DFT results

Task: estimate the PBEsol ΔSCF on r²SCAN+rVV10 geometries result for a C atom (in C5H3F6O2; bonded to 2 C and O) of reacted hexafluoroacetylacetone (enol) (turned into C5H3F6O2 (with H from the slab, on Si)) on Si0.5Ge0.5(100)-(2×1), with one H on each dimer atom (coverage 0.82 per nm²) (remark: not checked against measurements; one random arrangement of the alloy; other products may be lower).
Answer: C 1s ΔBE (ref. C in gas-phase hfacH, bonded to O and 2 C, bonds to non-H atoms 1.31, 1.36 and 1.52 Å) -2.70 eV

Task: estimate the r²SCAN ΔSCF on r²SCAN+rVV10 geometries result for a C atom (bonded to 3 H and C; one of 3 alike) of intact adsorbed AlEt3 on clean NiAl(110) surface (coverage 1.08 × 10¹⁴ cm⁻²) (remark: not checked against measurements; the hole is probably overscreened in this small cell; a charge-transfer final state, so the main line may lie higher).
Answer: core-level C 1s binding-energy shift (relative to C bonded to 3 H and C in gaseous AlEt3, after adding the adsorbate-free surface's work function) -1.13 eV and final-state (screening) part of the C 1s shift (relative to C bonded to 3 H and C in gaseous AlEt3, after adding the adsorbate-free surface's work function) -1.59 eV

Q: What does r²SCAN ΔSCF on r²SCAN+rVV10 geometries give for a C atom (bonded to 3 H and N; one of 2 alike) of intact adsorbed HNMe2 on clean MgO(100) surface (coverage 0.71 × 10¹⁴ cm⁻²) (remark: not checked against measurements)?
A: The core-level C 1s binding-energy shift (relative to C bonded to 3 H and N in gaseous HNMe2) is -0.50 eV, the initial-state part of the C 1s shift (relative to C bonded to 3 H and N in gaseous HNMe2) is 0.57 eV and the final-state (screening) part of the C 1s shift (relative to C bonded to 3 H and N in gaseous HNMe2) is -1.07 eV.

Task: estimate the r²SCAN ΔSCF on r²SCAN+rVV10 geometries result for a C atom (in C6H6, which has no bond to the surface; bonded to H and 2 C; one of 6 alike) of reacted Mo(C6H6)2 (split into C6H6Mo (on O and Ru) and C6H6 (with no bond to the surface)) on Ru(0001), with a quarter layer of O in hcp hollows (2×2) (coverage 0.99 per nm²) (remark: not checked against measurements; other products may be lower; a charge-transfer final state, so the main line may lie higher).
Answer: core-level C 1s binding-energy shift (relative to C bonded to H, 2 C and Mo in gaseous Mo(C6H6)2, after adding the adsorbate-free surface's work function) -0.30 eV and final-state (screening) part of the C 1s shift (relative to C bonded to H, 2 C and Mo in gaseous Mo(C6H6)2, after adding the adsorbate-free surface's work function) -1.32 eV

Task: estimate the r²SCAN ΔSCF on r²SCAN+rVV10 geometries result for a C atom (in C7H9O2Si; bonded to H and 2 C; one of 5 alike) of the adsorbed product of the step O-SiPh(OMe)2* + H2O → O-SiPh(OH)(OMe)* + MeOH (earlier: SiPh(OMe)3 binds at O-H and loses OMe as MeOH) on am-SiO2 with a surface OH concentration of 4.1 per nm² (coverage 0.69 × 10¹⁴ cm⁻²) (remark: not checked against measurements; one small patch, and a learned potential made the glass; the surface is metastable, as it has a lower form; the product may have lower forms).
Answer: core-level C 1s binding-energy shift (relative to C bonded to H and 2 C in gaseous SiPh(OMe)3, 1.39 and 1.40 Å from its heavy neighbours) -0.27 eV, initial-state part of the C 1s shift (relative to C bonded to H and 2 C in gaseous SiPh(OMe)3, 1.39 and 1.40 Å from its heavy neighbours) 0.34 eV and final-state (screening) part of the C 1s shift (relative to C bonded to H and 2 C in gaseous SiPh(OMe)3, 1.39 and 1.40 Å from its heavy neighbours) -0.61 eV

Q: What does r²SCAN ΔSCF on r²SCAN+rVV10 geometries give for a C atom (in C6H18HfN3; bonded to 3 H and N; one of 6 alike) of the adsorbed product of the step O-H* + Hf(NMe2)4 → O-Hf(NMe2)3* + HNMe2 on amorphous HfO2 with 6.7 OH per nm² (coverage 0.84 per nm²) (remark: not checked against measurements; one small patch, and a learned potential made the glass; the product may have lower forms)?
A: The C 1s binding energy shift relative to C bonded to 3 H and one N in gas-phase TDMAH is -0.79 eV, the initial-state C 1s binding energy shift (vs. C bound to 3 H and N in gaseous TDMAH) is -0.08 eV and the final-state relaxation part of the C 1s chemical shift relative to C bonded to 3 H and one N in an isolated Hf(NMe2)4 molecule is -0.71 eV.

Task: estimate the RPBE ΔSCF on r²SCAN+rVV10 geometries result for a C atom (bonded to 2 F and C, and to Ir of the surface) of intact adsorbed hexafluorobutadiene on O-covered Ir(111) (0.25 ML, fcc sites, 2×2) (coverage 0.98 × 10¹⁴ cm⁻²) (remark: not checked against measurements; at best metastable, as a reacted form is lower; a bond of the surface opens).
Answer: C 1s binding energy shift with respect to C bound to 2 F and another C in gaseous C4F6 (adsorbate-free surface's work function added) -2.68 eV

Q: What does r²SCAN ΔSCF give for sulfur at a substitutional site (SC) in diamond (carbon) (charge 0, atom: C with 3 C at 1.51 to 1.55 Å and 1 S at 1.74 Å, 1.7 Å from the defect) (remark: such values missed their lab check)?
A: The ΔE_B(C 1s) relative to the perfect crystal is 0.34 eV, the C 1s initial-state CLS vs. defect-free bulk is 0.57 eV and the final-state contribution to the C 1s core-level shift relative to the perfect crystal is -0.23 eV.

Task: estimate the PBEsol ΔSCF on r²SCAN geometries result for a carbon interstitial defect (C_i) in β-silicon nitride (charge -2, on the N site with 3 Si at 1.73 to 1.74 Å, atom: C with 1 N at 1.50 Å and 3 Si at 1.80 to 1.83 Å, part of the defect) (remark: such values missed their lab check).
Answer: C 1s binding energy minus that of carbon substituting for silicon in charge state 0 -6.79 eV

Task: estimate the HSE06 ΔSCF on r²SCAN+rVV10 geometries result for a C atom (in C2H6N; bonded to 3 H and N; C-N 1.43 Å) of reacted Zr(NMe2)4 (split into C6H18N3Zr (on O and Zr) and C2H6N (on Zr)) on clean monoclinic ZrO2(-111) surface (coverage 0.75 × 10¹⁴ cm⁻²) (remark: not checked against measurements; other products may be lower).
Answer: change in C 1s binding energy from that of C bonded to 3 H and N in tetrakis(dimethylamino)zirconium vapour -0.61 eV

Q: What does RPBE ΔSCF on r²SCAN+rVV10 geometries give for a C atom (bonded to 3 H and Si; one of 3 alike) of intact adsorbed trimethyl(pyrrolidino)silane on clean TiN(100) surface (coverage 0.86 × 10¹⁴ cm⁻²) (remark: not checked against measurements; the hole is probably overscreened in this small cell)?
A: The core-level C 1s binding-energy shift (relative to C bonded to 3 H and Si in gaseous SiMe3(NC4H8), after adding the adsorbate-free surface's work function) is -1.40 eV.

Q: What does PBEsol ΔSCF on r²SCAN+rVV10 geometries give for a C atom (in C4H10Al; bonded to 3 H and C; one of 2 alike) of the adsorbed product of the step N-H* + AlEt3 → N-AlEt2* + C2H6 on AlN(10-10) with one NH2 on each surface Al atom and one H on each surface N atom (coverage 1.08 × 10¹⁴ cm⁻²) (remark: not checked against measurements; the product may have lower forms)?
A: The ΔBE(C 1s) vs. C bonded to 3 H and C in AlEt3(g) is -1.45 eV.

Task: estimate the r²SCAN ΔSCF on r²SCAN+rVV10 geometries result for a C atom (in C8H10O2Ru; bonded to 3 C and Ru; one of 2 alike) of the adsorbed product of the step Ru(dmbd)(CO)3 → Ru(dmbd)(CO)2* + CO* (dmbd = 2,3-dimethylbutadiene) on clean Mo(110) surface (coverage 0.89 × 10¹⁴ cm⁻²) (remark: not checked against measurements; the product may have lower forms; a charge-transfer final state, so the main line may lie higher).
Answer: core-level C 1s binding-energy shift (relative to C bonded to 3 C and Ru in gaseous Ru(dmbd)(CO)3, after adding the adsorbate-free surface's work function) -1.73 eV and final-state (screening) part of the C 1s shift (relative to C bonded to 3 C and Ru in gaseous Ru(dmbd)(CO)3, after adding the adsorbate-free surface's work function) -2.04 eV

Task: estimate the PBEsol ΔSCF on r²SCAN+rVV10 geometries result for a C atom (bonded to 3 H and Si; one of 3 alike) of intact adsorbed SiMe3(OEt) on am-Al2O3 with a surface OH concentration of 7.2 per nm² (coverage 0.90 × 10¹⁴ cm⁻²) (remark: not checked against measurements; one small patch, and a learned potential made the glass; the surface is metastable, as it has a lower form).
Answer: core-level C 1s binding-energy shift (relative to C bonded to 3 H and Si in gaseous SiMe3(OEt)) -0.05 eV

Q: What does PBEsol ΔSCF on HSE06 geometries give for a C atom (bonded to 3 Si at 1.78 to 1.79 Å; 0.0 Å from the defect's centre; 0.2 Å into the 4H-SiC from the interface) at a C dangling bond (backed by three Si) (charge -1; 0.2 Å into the 4H-SiC from the interface) in a stack of SiO2/4H-SiC(1-100) interface (remark: atoms' shifts narrowly missed their lab check; one small model of the interface)?
A: The shift in the carbon 1s core-electron binding energy from its mean inside the pristine 4H-SiC is -2.12 eV, the ΔE_init(C 1s) relative to the mean binding energy inside defect-free 4H-SiC is -2.12 eV and the final-state shift ΔE_final(C 1s) vs. the mean line inside defect-free 4H-SiC is 0.00 eV.

Q: What does PBEsol ΔSCF on r²SCAN geometries give for a ruthenium interstitial defect (Ru_i) in 4H-silicon carbide (4H polytype, charge -2, atom: C with 4 Si at 1.74 to 2.02 Å and 1 Ru at 2.09 Å, 2.1 Å from the defect) (remark: such values missed their lab check)?
A: The C 1s XPS chemical shift vs. the equivalent site in the defect-free crystal is -0.99 eV and the C 1s core-level shift with respect to the site-averaged pristine bulk value is -0.97 eV.

Q: What does HSE06 ΔSCF on r²SCAN geometries give for the carbon–aluminum complex (CO–AlZr) in monoclinic HZO (Pc) (polar orthorhombic phase, Hf and Zr in alternate (001) planes, charge +3, on the O site with 2 Zr at 2.04 to 2.16 Å and 1 Hf at 2.13 Å, atom: C with 2 O at 1.29 to 1.31 Å and 1 Al at 1.96 Å, part of the defect) (remark: such values missed their lab check)?
A: The C 1s binding energy minus that of carbon substituting for oxygen in charge state -2 is 9.04 eV.

Q: What does r²SCAN ΔSCF on r²SCAN+rVV10 geometries give for a C atom (in C3H7Cl2Si; bonded to 3 H and C) of reacted Si(nPr)Cl3 (split into C3H7Cl2Si (on Cu) and Cl (on Cu)) on bare Cu(111) (coverage 1.14 per nm²) (remark: not checked against measurements; other products may be lower; the hole is probably overscreened in this small cell; a charge-transfer final state, so the main line may lie higher)?
A: The core-level C 1s binding-energy shift (relative to C bonded to 3 H and C in gaseous Si(nPr)Cl3, after adding the adsorbate-free surface's work function) is -1.45 eV and the final-state (screening) part of the C 1s shift (relative to C bonded to 3 H and C in gaseous Si(nPr)Cl3, after adding the adsorbate-free surface's work function) is -1.53 eV.

Q: What does PBEsol ΔSCF on r²SCAN+rVV10 geometries give for a C atom (in C9H24HfN3; bonded to 2 H, N and C; one of 3 alike) of the adsorbed product of the step Hf(NEtMe)4 → Hf(NEtMe)3* + NEtMe* on pristine wurtzite ZnO(10-10) (coverage 0.75 × 10¹⁴ cm⁻²) (remark: not checked against measurements; the product may have lower forms)?
A: The C 1s CLS relative to C bonded to 2 H, one N and one C in an isolated Hf(NEtMe)4 molecule is -0.08 eV.

Task: estimate the RPBE ΔSCF on r²SCAN+rVV10 geometries result for a C atom (bonded to 3 H and Si; one of 4 alike) of intact adsorbed SiMe3(NHSiMe3) on clean c-TaN(100) with a distorted structure (coverage 0.65 × 10¹⁴ cm⁻²) (remark: not checked against measurements; the thin slab distorts; the surface is metastable, as it has a lower form; the slab is probably too thin, so it may be 0.4 eV off; at best metastable, as a reacted form is lower; the hole is probably overscreened in this small cell).
Answer: core-level C 1s binding-energy shift (relative to C bonded to 3 H and Si in gaseous SiMe3(NHSiMe3), after adding the adsorbate-free surface's work function) -0.59 eV

Q: What does PBEsol ΔSCF on r²SCAN+rVV10 geometries give for a C atom (in C8H10O2Ru; bonded to 2 H, C and Ru; one of 2 alike) of the adsorbed product of the step Ru(dmbd)(CO)3 → Ru(dmbd)(CO)2* + CO* (dmbd = 2,3-dimethylbutadiene) on clean W(110) surface (coverage 0.88 × 10¹⁴ cm⁻²) (remark: not checked against measurements; the product may have lower forms)?
A: The core-level C 1s binding-energy shift (relative to C bonded to 2 H, C and Ru in gaseous Ru(dmbd)(CO)3, after adding the adsorbate-free surface's work function) is -1.58 eV.

Q: What does PBEsol ΔSCF on r²SCAN+rVV10 geometries give for a C atom (in C2H5Ga; bonded to 2 H, C and Ga) of reacted GaEt3 (split into C2H5Ga (on Ni) and 2 × C2H5 (on Si)) on clean (010) face of orthorhombic NiSi (Pnma, shortest axis b) (coverage 0.89 × 10¹⁴ cm⁻²) (remark: not checked against measurements; the thin slab distorts; the surface is metastable, as it has a lower form; other products may be lower)?
A: The core-level C 1s binding-energy shift (relative to C bonded to 2 H, C and Ga in gaseous GaEt3, after adding the adsorbate-free surface's work function) is -0.73 eV.

Q: What does RPBE ΔSCF on r²SCAN+rVV10 geometries give for a C atom (bonded to H and 2 C) of intact adsorbed aniline on clean RuAl(110) surface (coverage 1.00 × 10¹⁴ cm⁻²) (remark: not checked against measurements)?
A: The C 1s core-electron binding energy shift (ΔCEBE) relative to C attached to H and 2 C in an isolated aniline molecule (adjacent heavy atoms at 1.39 and 1.40 Å), after adding the adsorbate-free slab's work function is -0.88 eV.

Q: What does r²SCAN ΔSCF on r²SCAN+rVV10 geometries give for a C atom (in CH3; bonded to 3 H, and to 3 Rh of the surface) of reacted ZnMe2 (split into CH3Zn (on Rh) and CH3 (on Rh)) on clean Rh(111) surface (coverage 1.01 × 10¹⁴ cm⁻²) (remark: not checked against measurements; other products may be lower)?
A: The core-level C 1s binding-energy shift (relative to C bonded to 3 H and Zn in gaseous ZnMe2, after adding the adsorbate-free surface's work function) is -0.41 eV, the initial-state part of the C 1s shift (relative to C bonded to 3 H and Zn in gaseous ZnMe2, after adding the adsorbate-free surface's work function) is 2.86 eV and the final-state (screening) part of the C 1s shift (relative to C bonded to 3 H and Zn in gaseous ZnMe2, after adding the adsorbate-free surface's work function) is -3.27 eV.

Q: What does r²SCAN ΔSCF on r²SCAN+rVV10 geometries give for a C atom (bonded to 3 H and N; one of 8 alike) of intact adsorbed Zr(NMe2)4 on adsorbate-free Si(100) with buckled Si-Si dimers in a p(2×2) arrangement (coverage 0.85 × 10¹⁴ cm⁻²) (remark: not checked against measurements)?
A: The change in C 1s binding energy from that of C bonded to 3 H and N in tetrakis(dimethylamino)zirconium vapour is 0.15 eV, the C 1s core-level shift in the initial-state approximation, referenced to C with 3 H and one N as bonded neighbors in gaseous Zr[N(CH3)2]4 is 1.53 eV and the final-state (screening) part of the C 1s shift (relative to C bonded to 3 H and N in gaseous Zr(NMe2)4) is -1.38 eV.

Task: estimate the PBEsol ΔSCF on r²SCAN+rVV10 geometries result for a C atom (bonded to H, O and 2 C) of intact adsorbed iPrOH on hydroxylated anatase TiO2 (001) facet with 4.7 singly coordinated OH groups per nm² (coverage 0.78 × 10¹⁴ cm⁻²) (remark: not checked against measurements; the real surface's full reconstruction is left out).
Answer: core-level C 1s binding-energy shift (relative to C bonded to H, O and 2 C in gaseous iPrOH) -0.24 eV